Ga3AlP4 [P-43m] was studied in r²SCAN, where its frequency of the strongest IR mode equals 353 1/cm, its IIR of the strongest band equals 1457 km/mol, its total integrated IR intensity equals 2902 km/mol and its highest polar longitudinal optical phonon frequency equals 457 1/cm.
Al2CS [P-4m2] was studied in r²SCAN, where its frequency of the strongest IR mode equals 715 1/cm, its IIR of the strongest band equals 2007 km/mol, its total integrated IR intensity equals 3839 km/mol and its highest polar longitudinal optical phonon frequency equals 809 1/cm.
SrMgNiF6 [P-31c] was studied in r2SCAN+U and HSE06, where its frequency of the strongest IR mode equals 389 1/cm, its IIR of the strongest band equals 900 km/mol, its total integrated IR intensity equals 2005 km/mol and its highest polar longitudinal optical phonon frequency equals 541 1/cm.
Within r²SCAN, Sr4PdTi3O12 [P-1] is found to have a frequency of the strongest IR mode of 74 1/cm, an IIR of the strongest band of 5866 km/mol, a total integrated IR intensity of 40283 km/mol and a highest polar longitudinal optical phonon frequency of 760 1/cm.
Within r²SCAN, KCuC2 [P42/mmc] is found to have a frequency of the strongest IR mode of 274 1/cm, an IIR of the strongest band of 106 km/mol, a total integrated IR intensity of 289 km/mol and a highest polar longitudinal optical phonon frequency of 684 1/cm.
InVSe3 [P21/m] was studied in r2SCAN and PBEsol+U, where its frequency of the strongest IR mode equals 238 1/cm, its IIR of the strongest band equals 135 km/mol, its total integrated IR intensity equals 602 km/mol and its highest polar longitudinal optical phonon frequency equals 300 1/cm.
Within r2SCAN+rVV10 and r2SCAN, MgCd3Te4 [Amm2] is found to have a frequency of the strongest IR mode of 141 1/cm, an IIR of the strongest band of 230 km/mol, a total integrated IR intensity of 1238 km/mol and a highest polar longitudinal optical phonon frequency of 267 1/cm.
Within r2SCAN+U and HSE06, BaFeSi4O10 [P21212] is found to have a frequency of the strongest IR mode of 1028 1/cm, an IIR of the strongest band of 1992 km/mol, a total integrated IR intensity of 12018 km/mol and a highest polar longitudinal optical phonon frequency of 1262 1/cm.
Within r²SCAN, SrV2O6 [Pnma] is found to have a frequency of the strongest IR mode of 444 1/cm, an IIR of the strongest band of 2354 km/mol, a total integrated IR intensity of 8732 km/mol and a highest polar longitudinal optical phonon frequency of 1058 1/cm.
PdSeO4 [C2/c] was studied in r²SCAN, where its frequency of the strongest IR mode equals 764 1/cm, its IIR of the strongest band equals 780 km/mol, its total integrated IR intensity equals 2948 km/mol and its highest polar longitudinal optical phonon frequency equals 858 1/cm.
Within r²SCAN, orthorhombic DyAlO3 is found to have a frequency of the strongest IR mode of 445 1/cm, an IIR of the strongest band of 755 km/mol, a total integrated IR intensity of 4118 km/mol and a highest polar longitudinal optical phonon frequency of 759 1/cm.
PbS [Cmcm] was studied in r2SCAN+rVV10 and r2SCAN, where its frequency of the strongest IR mode equals 26 1/cm, its IIR of the strongest band equals 771 km/mol, its total integrated IR intensity equals 1756 km/mol and its highest polar longitudinal optical phonon frequency equals 269 1/cm. In the lab, PbS (rock salt, Fm-3m) shows a zone-centre LO phonon of 25.4 meV (4 K).
Within r²SCAN, BiMgF5 [C2/c] is found to have a frequency of the strongest IR mode of 458 1/cm, an IIR of the strongest band of 757 km/mol, a total integrated IR intensity of 2476 km/mol and a highest polar longitudinal optical phonon frequency of 616 1/cm.
Within r2SCAN and HSE06, KOsF6 [R-3] is found to have a frequency of the strongest IR mode of 610 1/cm, an IIR of the strongest band of 854 km/mol, a total integrated IR intensity of 1614 km/mol and a highest polar longitudinal optical phonon frequency of 681 1/cm.
Y2Zr2O7 [C2/m] was studied in r²SCAN, where its frequency of the strongest IR mode equals 505 1/cm, its IIR of the strongest band equals 2314 km/mol, its total integrated IR intensity equals 11533 km/mol and its highest polar longitudinal optical phonon frequency equals 910 1/cm.
PbLa3VO8 [Cmcm] was studied in r²SCAN, where its frequency of the strongest IR mode equals 789 1/cm, its IIR of the strongest band equals 1863 km/mol, its total integrated IR intensity equals 11817 km/mol and its highest polar longitudinal optical phonon frequency equals 874 1/cm.